{"compound": "monoclinic Bi3ScMo2O12", "space_group": "C2/c, No. 15", "method": "r2SCAN meta-GGA", "electron mass (at 2° from c) [m_e]": 1.5, "electron mass (at 2° from the normal to the bc plane) [m_e]": 9.9, "electron mass (along b) [m_e]": 12}
{"compound": "monoclinic Lu3PO3", "space_group": "C2/m, No. 12", "method": "r2SCAN meta-GGA", "electron mass (along b) [m_e]": 2.5, "electron mass (at 10° from the normal to the ab plane) [m_e]": 12}
{"compound": "trigonal Mn2PdO6", "space_group": "P-31m, No. 162", "method": "r2SCAN+U+rVV10", "electron mass (in the ab plane) [m_e]": 1.2, "electron mass (along c) [m_e]": 3.5}
{"compound": "rhombohedral K2HF", "space_group": "R-3m, No. 166", "method": "r2SCAN meta-GGA", "electron mass (in the ab plane) [m_e]": 0.63, "electron mass (along c) [m_e]": 0.51}
{"compound": "monoclinic Ag2Cr3NbS8", "space_group": "C2, No. 5", "method": "r2SCAN meta-GGA", "electron mass (at 13° from the normal to the bc plane) [m_e]": 0.38, "electron mass (along b) [m_e]": 0.92, "electron mass (at 13° from c) [m_e]": 1.1}
{"compound": "tetragonal arsenic(III) oxide", "space_group": "P4_2/n, No. 86", "method": "r2SCAN+rVV10", "electron mass (in the ab plane) [m_e]": 0.91, "electron mass (along c) [m_e]": 1.5}
{"compound": "triclinic C12H18O5", "space_group": "P-1, No. 2", "method": "r2SCAN+rVV10", "electron mass (at 12° from [1−10]) [m_e]": 3.9, "electron mass (at 10° from [110]) [m_e]": 11}
{"compound": "orthorhombic ordered Cs0.75Rb0.25Cl", "space_group": "Cmmm, No. 65", "method": "r2SCAN+rVV10", "electron mass (along c) [m_e]": 0.42, "electron mass (along b) [m_e]": 0.43, "electron mass (along a) [m_e]": 0.43}
{"compound": "triclinic Se2F", "space_group": "P1, No. 1", "method": "r2SCAN+rVV10", "electron mass (at 7° from [011]) [m_e]": 0.25, "electron mass (at 13° from the normal to the bc plane) [m_e]": 1.4, "electron mass (at 12° from [11−1]) [m_e]": 5.7}
{"compound": "orthorhombic tin(IV) selenide", "space_group": "Ibam, No. 72", "method": "r2SCAN+rVV10", "electron mass (along c) [m_e]": 0.48, "electron mass (along b) [m_e]": 0.53, "electron mass (along a) [m_e]": 0.62, "measured": "SnSe2 (trigonal, P-3m1): electron mass = 2.9 m_e (density-of-states), electron mass = 0.4 m_e"}
{"compound": "orthorhombic Na2PbPa2O7", "space_group": "Imm2, No. 44", "method": "r2SCAN meta-GGA", "electron mass (along c) [m_e]": 5.6, "electron mass (along a) [m_e]": 5.7}
{"compound": "orthorhombic AgRhSnS4", "space_group": "Imma, No. 74", "method": "r2SCAN meta-GGA", "electron mass (along b) [m_e]": 0.27, "electron mass (along c) [m_e]": 0.47, "electron mass (along a) [m_e]": 0.47}